Simulation summary

According to r2SCAN meta-GGA, a Ni-on-Al substitution (Ni$_{Al}$) in cubic AlP (1 in 27) has a total spin magnetic moment of the cell of 3 μB and a maximum site-projected spin moment of 1.334 μB. At the DFT (PBEsol) level, a (0001)-oriented slab of Ni$_{3}$Rh$_{2}$ (about 10 Å thick ({111} on the underlying cubic axes)) shows an E$_{vac}$ − E$_{F}$ of 5.07 eV.